Calculated properties

Al₄LaTi₂ (space group No. 139) by HSE06 => compression modulus 93 GPa